* trigonal Ge1 Si3 (space group P3m1), Ga incorporated on the Ge sublattice (next to 1 Ge and 3 Si), 1 out of 9: DFT (LDA) (remark: doubtful: it includes the strain energy of another functional's geometry) substitutional energy 0.26 eV
* trigonal N3 Ti2 Zr1 (space group P-3m1), Ta incorporated on the Zr sublattice, 1 out of 4: DFT-PBEsol (remark: doubtful: it includes the strain energy of another functional's geometry) substitutional energy 1.36 eV
* rhombohedral Ge3 Si1 (space group R3m), Sb incorporated on the Ge sublattice (next to 4 Ge), 1 out of 21: DFT-PBEsol (remark: doubtful: it includes the strain energy of another functional's geometry) substitutional energy 0.90 eV
* rhombohedral Ge1 Mg1 O6 Si1 Zn1 (space group R3), Sb incorporated on the Mg sublattice, 1 out of 4: DFT (LDA) (remark: doubtful: it includes the strain energy of another functional's geometry) substitutional energy 8.14 eV